Simulation summary

orthorhombic TaVMn [Imma], neutral antisite vanadium on the tantalum sublattice, 36-atom cell
functional: DFT-PBEsol
remark: doubtful: the cells may be in different spin or electronic states, so their differences needn't come from the stated change
density of states within about 0.4 eV of the Fermi level: 1.079 states/eV per atom

SrYIr4 [F-43m], Ba substituting for Sr, 1 in 4
functional: BLYP
density of states within about 0.4 eV of the Fermi level: 0.775 states/eV per atom

Mg3ZnAl3 [P63/m], Ga substituting for Al, 1 in 12
functional: DFT-PBEsol
remark: doubtful
density of states within about 0.4 eV of the Fermi level: 0.374 states/eV per atom

Nb2W2S5Se3 [Pm], Sb substituting for Se (site 1 of 3), 1 in 6
functional: rVV10
density of states within about 0.4 eV of the Fermi level: 0.539 states/eV per atom

tetragonal Hf$_2$As [I4/mmm]
functional: DFT-r2SCAN
density of states within about 0.4 eV of the Fermi level: 0.490 states/eV per atom

monoclinic In$_5$GaN$_4$Sb$_2$ [Cm]
functional: DFT (LDA)
density of states within about 0.4 eV of the Fermi level: 0.161 states/eV per atom

tetragonal LaCoSi$_3$ [I4mm]
functional: TM
density of states within about 0.4 eV of the Fermi level: 0.369 states/eV per atom

Y3Sc5C2N2S4 [Cm]
functional: DFT (LDA)
density of states within about 0.4 eV of the Fermi level: 0.254 states/eV per atom

triclinic MoSi$_3$C$_4$ [P1], neutral carbon-site vacancy (site 1 of 4), 32-atom cell
functional: GFN1-xTB (tight binding)
remark: doubtful: the cells may differ in a second way, such as a distortion that only some of them made, so their differences needn't come from the stated change
density of states within about 0.4 eV of the Fermi level: 0.233 states/eV per atom

tetragonal Mg$_2$YSnN [P4/mmm], neutral yttrium-site vacancy, 30-atom cell
functional: DFT-HSE06
density of states within about 0.4 eV of the Fermi level: 0.228 states/eV per atom

Ti4Co3 [R-3], Hf substituting for Ti (next to 7 Co and 7 Ti), 1 in 16
functional: DFT-r2SCAN
density of states within about 0.4 eV of the Fermi level: 0.778 states/eV per atom
spin polarisation near the Fermi level: 37.44 %
net spin moment of the cell: 15 μB
largest spin moment on one atom: 1.346 μB

trigonal BaSi$_2$ [P$\bar{3}$m1], neutral nickel interstitial defect, 54-atom cell
functional: AM05
density of states within about 0.4 eV of the Fermi level: 0.322 states/eV per atom